Calculated properties

Mo-substituted cubic SrTiO$_{3}$ (Pm-3m) ([Mo] = 2.1×10²¹ cm⁻³, 12.5% of Ti sites), periodic dopants in charge state q = 0, undoped lattice parameters from r2SCAN, w/o SOC by HSE06 on r2SCAN geometries (remark: not checked against measurements; its carriers are neither clearly free nor bound) -> mean energy of the minority-spin Mo d level in the conduction band above the valence band edge 5.95 eV, bottom of the minority-spin Mo d level in the conduction band above the valence band edge 5.91 eV, top of the minority-spin-channel Mo d band inside the conduction band, referenced to the VBM 5.99 eV, minority-spin Mo d-level occupancy in the CB 0.0 %, fraction on the molybdenum atom of the minority-spin Mo d level in the conduction band 29 %